Computed values

With r²SCAN+SOC, we obtain for Au3AgCu2 (space group P4/mmm) an enthalpy of formation of -0.07 eV per atom.
Calculations on NiPdAg2O4 (space group P2/m) (+1% biaxial strain parallel to (001)) with PET-MAD-S 1.6 (machine-learned potential) yield a volume of 12.6 A^3/atom.